Crystal; Case; Theory; Remark; Result
amorphous Al2O3 with 7.2×10¹⁴ OH/cm²; full inhibitor layer of butylamine (bound by BuNH2 + OH* → C4H10N* + H2O), lateral cell area 1.11 nm², 3.6 molecules per square nanometre; optB88-vdW//r²SCAN+rVV10; "r2SCAN+rVV10 missed its lab check on layers' densities and losses; one patch of a glass that a learned potential made; some protons have moved; the full layer is unfavourable at 200 °C and 100 Pa; the slab has a lower form"; "average energy change of the reaction per molecule -0.08 eV; ΔE_rxn for re-adsorbing the most weakly bound molecule 0.13 eV"
the reaction PhEt* + O* → cyclo[C(CHCH3)CHCHCHCHCH]* + OH* on Mo(111); PhEt: ethylbenzene; rev-vdW-DF2; not checked against measurements; reaction energy relative to isolated adsorbed species, without coadsorbate interactions 0.09 eV